Calculated properties

Formula  System  Functional  Remark  Result
dimer-reconstructed Si(100)-(2×1) surface with each dimer atom capped by one H  etch step (*Si)2(*SiH)Si(OH) + H2O(g) → (*Si)2Si(OH)2 + *SiH2 (H2O breaking the Si-Si dimer bond), 1.18 nm^2 surface supercell  HSE06-D3(BJ)//r²SCAN+rVV10  not checked against measurements  adsorption energy before reaction (negative if bound) -0.43 eV; reaction energy (from the separated reactants to the product) -0.98 eV
α-cristobalite SiO2(101) with 4.9 single silanols per nm²  reaction O-SiHCl2* + NH2 → O-SiCl2* + NH3 (hydrogen abstraction by a radical; following O-H* + SiHCl3 → O-SiHCl2* + HCl; the grafted Si is bonded to one O of the surface), 1.63 nm² cell  RPBE//r²SCAN+rVV10  not checked against measurements; no other adsorption site was searched  adsorption energy before reaction (negative if bound) 0.00 eV